r2SCAN molecular dynamics predicts that the recoil ejection of SO from the surface of one-layer MoS2 bearing 8.6 added O atoms per nm² (1.40 nm² cell, 0 K, initial velocity along the outward normal given to the whole SO unit, which is anchored by 2 S-O bonds and whose S sits 3.25 Å below the top atom) (remark: not checked against measurements; may be off, as the trajectory didn't conserve energy well) has an estimated outward translational kinetic energy of emitted SO2 far from the surface, given a recoil of 3.075 eV of 0.05 eV.